* [Bi(H2PO4)2(H2O)4]+ (solvent: water), distorted pentagonal pyramidal, singlet, ligand bound by 2 phosphoryl O, protonated at phosphoryl O ×4; ligand, in any protonation state: phosphate: ωB97M-V/SMD//B3LYP-D4 with no outer waters lowest Wiberg bond order from Bi to the ligand's phosphoryl O 0.36, highest Wiberg bond order from Bi to the ligand's phosphoryl O 0.52, lowest Wiberg bond order from Bi to water 0.20, highest Wiberg bond order from Bi to water 0.27